* Mo2SiP (space group Imm2): r²SCAN ρλ product along the least favorable axis 20.0 ×10⁻¹⁶ Ω m²
* CuMn2O4 (copper manganite) (space group Imma): r2SCAN+U CBM effective mass 0.49 m_e